Simulation summary

NbTe6Ti2 [C2/m], two-dimensional structure, 1 monolayer
functional: rev-vdW-DF2
formation energy per atom: -0.51 eV atom⁻¹

InAl4P2As3 [Imm2]
functional: DFT (PBEsol)
formation energy per atom: -0.42 eV atom⁻¹